DFT results

DFT (r2SCAN) run on Cr-Ni-Pd compound CrNi5Pd2 [I4/mmm] finished: μ_0M = 0.66 T, P(E_F) = -2 %
DFT (r2SCAN) run on CuP3O9 [P212121] finished: μ_0M = 0.15 T
r2SCAN+U run on Rb2BaPu3O12 [P-1] finished: μ_0M = 0.073 T
DFT (r2SCAN) run on Zr-Fe-Co compound Zr3Fe2Co [P4/mmm] finished: μ_0M = 0.24 T, P(E_F) = -19 %
DFT (r2SCAN) run on Ag2Mn2InS6 [C2/m] finished: μ_0M = 0.38 T, P(E_F) = 100 %
r2SCAN+rVV10 run on potassium sodium uranium sulfide K3NaU2S6 [C2/m] finished: μ_0M = 0.15 T, P(E_F) = 100 %
DFT (r2SCAN) run on Fe-Ni-Pt compound Fe2NiPt6 [Fmmm] finished: μ_0M = 0.88 T, P(E_F) = -25 %
DFT (r2SCAN) run on Sc-Ta-Ir compound Sc4TaIr5 [P4/mmm] finished: μ_0M = 0.011 T, P(E_F) = 3 %
DFT (r2SCAN) run on barium thallium oxide Ba7Tl3O2 [Cmmm] finished: μ_0M = 0.016 T, P(E_F) = -32 %
r2SCAN+U run on bismuth manganese scandium oxide Bi4Mn3ScO12 [C2] finished: μ_0M = 0.55 T
DFT (r2SCAN) run on FrNpF6 [R-3] finished: μ_0M = 0.15 T
r2SCAN+U run on calcium scandium plutonium oxide Ca2ScPuO6 [P21/c] finished: μ_0M = 0.27 T
DFT (r2SCAN) run on CaCePt2As2 [P-3m1] finished: μ_0M = 0.072 T, P(E_F) = 74 %
DFT (r2SCAN) run on TlCu6O8Cl [Fm-3m] finished: μ_0M = 0.12 T, P(E_F) = 75 %
DFT (r2SCAN) run on Zr-Mn-Cu compound Zr2MnCu [P4/mmm] finished: μ_0M = 0.32 T, P(E_F) = -19 %
r2SCAN+U run on CsU2O6 [P-1] finished: μ_0M = 0.017 T, P(E_F) = -100 %